compound  symmetry  method  remark  highest zone-center phonon frequency [cm⁻¹]
LuY2Ni3Sb3  P3m1  DFT (PBE)  without LO-TO splitting  206
orthorhombic MoGeO4  Cmmm  SevenNet-0 (machine-learned potential)  not the ground state; doubtful: it relaxed to a cell whose proportions differ from the given one's by over 8%; without LO-TO splitting  726
WMoN2  P63/mmc  DFT-LDA  without LO-TO splitting  604
orthorhombic TiMoN  Imma  PET-OMat-S (machine-learned potential)  without LO-TO splitting  587
trigonal FePtNi  P3m1  EAM (force field)  without LO-TO splitting  275
orthorhombic ThFe2CSi  Cmcm  DFT (PBEsol)  without LO-TO splitting  839
tetragonal HfZrZn  I4mm  MACE-MPA-0 (machine-learned potential)  without LO-TO splitting  170
tetragonal TiZrCN  P4/mmm  SevenNet-0 (machine-learned potential)  without LO-TO splitting  511